Calculations on TaZnCaN₃ [Cc] with r2SCAN meta-GGA yield a bulk modulus of 126 GPa.
With r2SCAN+U with independent particles and r2SCAN+U's gap, at 589 nm, we obtain for calcium manganite [R3̄] a birefringence at 589 nm, if that lies below the direct gap of 0.257 and a refractive index at 589 nm, if that lies below the direct gap of 2.61.
With r2SCAN+U, we obtain for beryllium chromite [Pnma] a net magnetic moment of 0.00 μB/atom.
With r2SCAN+rVV10, we obtain for the (0001) surface of Ge2Te3 [R-3] an ionization energy of 5.63 eV.